monoclinic Ba4Zn2AsP3 [No. 8] by PET-MAD-S 1.6+D3(BJ) (machine-learned potential) => GH 20.04 GPa, VRH-averaged elastic modulus E 52.60 GPa, largest normal-mode wavenumber at the simulation cell's Brillouin-zone center 284.8 1/cm, ΔH_mix relative to Ba2ZnAs2 (Ibam) and Ba2ZnP2 (Ibam) 1.236 meV per atom, ν (Hill average) 0.312, vL (polycrystal) 3.840 km/s